{"formula": "Cu2Pd3Fe", "sg": "P4/mmm", "xc": "r2SCAN", "net magnetization [μB per atom]": 0.7}
{"formula": "NbCoBa2O6", "sg": "I4/mmm", "xc": "r2SCAN+U", "net magnetization [μB per atom]": 0.0}
{"formula": "GaNi14Ge", "sg": "P4/mmm", "xc": "r2SCAN", "net magnetization [μB per atom]": 0.5}
{"formula": "GaNiSc4", "sg": "C2/c", "xc": "r2SCAN", "net magnetization [μB per atom]": 0.3}